First-principles data

1. ilmenite-type LiNbO3 [R-3]: SevenNet-0 (machine-learned potential) relative energy E_rel (reference: R-3c structure) -5.56 meV atom⁻¹